DFT results

Calculations on Al2As3In4N3 [P3m1] with DFT-r2SCAN yield a density of states N(E) averaged over approximately EF ± 0.4 eV of 0.101 states/eV per atom.
Calculations on Ti2WMoCo8 [P3m1] (at 3 GPa) with DFT-r2SCAN yield a density of states N(E) averaged over approximately EF ± 0.4 eV of 1.076 states/eV per atom, a spin polarisation of the electronic states near the Fermi level of -31.57 % and a largest local spin magnetic moment μ_spin of 1.624 μ_B.
With DFT-r2SCAN, we obtain for FeIS2 [C2/m] ((001) plane strained biaxially by +1.5%) a density of states N(E) averaged over approximately EF ± 0.4 eV of 0.538 states/eV per atom and a largest local spin magnetic moment μ_spin of 0.803 μ_B.
Calculations on HfNi2Ru6Sc3 [R3m] with SOGGA11 yield a density of states N(E) averaged over approximately EF ± 0.4 eV of 0.944 states/eV per atom.
With v2-sregTM, we obtain for F2OV [C2/c] a density of states N(E) averaged over approximately EF ± 0.4 eV of 0.277 states/eV per atom, a spin polarisation of the electronic states near the Fermi level of 98.89 % and a largest local spin magnetic moment μ_spin of 1.019 μ_B.
Calculations on hexagonal Laves phase Mn2Co3Ge [P63/mmc] (-1.5% biaxial strain in the (11-20) plane) with r2SCAN+rVV10 yield a density of states N(E) averaged over approximately EF ± 0.4 eV of 0.601 states/eV per atom, a spin polarisation of the electronic states near the Fermi level of -46.50 % and a largest local spin magnetic moment μ_spin of 3.857 μ_B.
Calculations on AlC2Mo3 MAX phase (in the unit cell of Mo3GaC2) with DFT-HSE06 yield a density of states N(E) averaged over approximately EF ± 0.4 eV of 0.578 states/eV per atom, a Voigt–Reuss–Hill shear modulus of 118.6 GPa, an E_VRH of 306.5 GPa, a C11 of 401.7 GPa, a C12 of 173.3 GPa and a C13 of 166.8 GPa.
With DFT-PBEsol, we obtain for Ru2Ir9Co [P4/mmm] (at 3 GPa) a density of states N(E) averaged over approximately EF ± 0.4 eV of 0.978 states/eV per atom, a spin polarisation of the electronic states near the Fermi level of -0.51 % and a largest local spin magnetic moment μ_spin of 0.529 μ_B.
Calculations on N2Sc3Y [P63/mmc] ((0001) plane strained biaxially by -2.4%) with DFT-PBEsol yield a density of states N(E) averaged over approximately EF ± 0.4 eV of 0.661 states/eV per atom, an energy difference ΔE with respect to the unstrained lattice of 17.27 meV per atom and a mean in-plane stress σ∥ (positive = tensile) of -7.365 GPa.
With r2SCAN+D3(BJ), we obtain for GaSb5Te9 [P3m1] a density of states N(E) averaged over approximately EF ± 0.4 eV of 0.185 states/eV per atom.
Calculations on Re4Se5Te3 [P3m1] with DFT (LDA) yield a density of states N(E) averaged over approximately EF ± 0.4 eV of 0.879 states/eV per atom.
Calculations on Fe8Au [Immm] (no spin) with DFT-PBEsol (remark: doubtful: the cells may differ in a second way, such as a distortion that only some of them made, so their differences needn't come from the stated change) yield a density of states N(E) averaged over approximately EF ± 0.4 eV of 1.553 states/eV per atom and an E − EFM (reference started ferromagnetic) of 91.49 meV per Fe atom.
With PBEsol+SOC, we obtain for AlNi3U2 [P63/mmc] (remark: doubtful) a density of states N(E) averaged over approximately EF ± 0.4 eV of 1.879 states/eV per atom, a largest local spin magnetic moment μ_spin of 0.558 μ_B and a max. abs. orbital moment on a single atom of 0.431 μ_B.
Calculations on FeGe2Sc2Zn4 [I4/mmm] (without spin polarization) with DFT-HSE06 yield a density of states N(E) averaged over approximately EF ± 0.4 eV of 0.239 states/eV per atom.
With rev-vdW-DF2, we obtain for NbS3Se5W3 [P3m1] (under an applied pressure of 3 GPa) a density of states N(E) averaged over approximately EF ± 0.4 eV of 0.248 states/eV per atom.
With DFT-PBEsol, we obtain for As3SnZn2 [Cc] a density of states N(E) averaged over approximately EF ± 0.4 eV of 0.382 states/eV per atom.